Simulation summary

[r2SCAN+rVV10] orthorhombic Ti₂Nb₄SnTe (space group Pmmm, orthorhombic) (remark: the magnetic order is undecided): maximum local magnetic moment = 0.36 μ_B, saturation magnetization = 0.00 T, magnitude of the spin polarisation of the Fermi-level density of states = 0.00 %, energy by which FM order is favored over the best competing order = -3 meV per magnetic atom